Compound & Symmetry & Case & Functional & Result \\
\hline
Hf3Zr & Pmm2 & at 2 GPa & GGA-PBEsol & DOS near E$_F$ (about ±0.2 eV) 0.817 states/eV per atom; mean Fermi velocity ⟨v$_F$⟩ 3.275 10⁵ m/s \\
potarite (PdHg) & P4/mmm & - & r²SCAN & DOS near E$_F$ (about ±0.2 eV) 0.260 states/eV per atom; mean Fermi velocity ⟨v$_F$⟩ 10.06 10⁵ m/s \\
Sn$_5$Ge & F222, #22 & - & GGA-PBEsol & DOS near E$_F$ (about ±0.2 eV) 0.442 states/eV per atom \\
body-centered cubic Al & - & - & GGA-PBEsol & DOS near E$_F$ (about ±0.2 eV) 0.418 states/eV per atom; energy relative to the P63/mmc phase 84.13 meV atom⁻¹ \\